Compound  Space group  Case  Theory  Energy relative to the unstrained cell [meV/atom]  Mean in-plane stress, positive in tension [GPa]
tetragonal scandium gallium aluminum nitride (ScGaAlN3)  I4mm, tetragonal  under biaxial strain of +3% in the (110) plane  r²SCAN  20.09  10.14
rhombohedral Mg2Hg2Se3Te  R3m, rhombohedral  under biaxial strain of +2% in the (11-20) plane  PBEsol  4.908  1.366